Calculated properties

YCu (Pm-3m), at 3 GPa by LDA -> density of states within about 0.2 eV of the Fermi level 0.573 states/eV per atom, mean Fermi velocity 5.953 10⁵ m/s
PtPdSe$_4$ (P2$_1$/c), (001) in-plane biaxial strain of +0.5% by rev-vdW-DF2 -> lattice constant a 5.953 Å, lattice constant b 7.830 Å, lattice constant c 5.777 Å, density 7.615 g/cm³, mean distance to the nearest neighbour 2.452 Å, shortest distance from Se to its first shell of neighbours 2.442 Å
Cu$_2$ZrN$_2$ (P$\bar{3}$m1) by LDA (remark: doubtful) -> density of states within about 0.2 eV of the Fermi level 0.019 states/eV per atom
InGaP$_2$ (P3m1) by LDA -> lattice constant a 3.954 Å, lattice constant c 13.10 Å, density 4.615 g/cm³, mean distance to the nearest neighbour 2.401 Å, shortest distance from P to its first shell of neighbours 2.338 Å, longest distance from P to its first shell of neighbours 2.526 Å
TaVTe$_8$ (P422) by LDA -> net moment 0.00 μB/atom
Ba2Zr2V3O12 (R-3) by PET-OMat-S (machine-learned potential) -> lowest optical phonon at the zone centre (negative if imaginary) -233.4 cm⁻¹
Heusler TiNi$_2$Al by PBEsol -> density of states within about 0.2 eV of the Fermi level 0.849 states/eV per atom, mean Fermi velocity 2.949 10⁵ m/s
In6Se (R-3m) by r2SCAN -> density 5.372 g/cm³, mean distance to the nearest neighbour 2.681 Å, lattice constant a 8.907 Å, lattice constant c 20.73 Å, mean distance from the Se site to its 3 nearest neighbours 2.621 Å